Computed values

compound  symmetry  system  method  remark  lowest stable net charge [e]
baddeleyite-type HfO₂  -  S_O–Al_Hf pair  DFT-HSE06  a level of Al_Hf–S_O may be missing; shallow levels aren't counted  -1
α-Al₂O₃  R-3c  Ge_Al–Ge_Al pair  DFT-HSE06  some electrons of Ge_Al–Ge_Al(-4) may be the host's own; shallow levels aren't counted  -4
quartz (SiO₂)  P3₂21  Zr_Si–B_Si pair  DFT-HSE06  shallow levels aren't counted  -1
beta-Si3N4  P63/m  Mg on Si's site next to interstitial O  DFT-HSE06  the host may rearrange around Mg_Si–O_i(-4); Mg_Si–O_i(-4) may not be converged; Mg_Si–O_i can rearrange into a lower defect; shallow levels aren't counted  -4
InGaZnO₄  P2/m  Hᵢ–N_O pair, ordered arrangement of the alloy atoms  DFT-HSE06  shallow levels aren't counted  0
HfZrO₄  Pc  La_Hf–Al_Zr pair, ordered arrangement of the alloy atoms  DFT-HSE06  shallow levels aren't counted  -2
bixbyite In₂O₃  Ia-3  V_In–F_O pair  DFT-HSE06  shallow levels aren't counted  -2
monoclinic ZrO2  P21/c  Ca on Zr's site next to Ge on Zr's site  DFT-HSE06  shallow levels aren't counted  -4
beta-Ga₂O₃  C2/m  Mg_Ga–Be_Ga pair  DFT-HSE06  shallow levels aren't counted  -2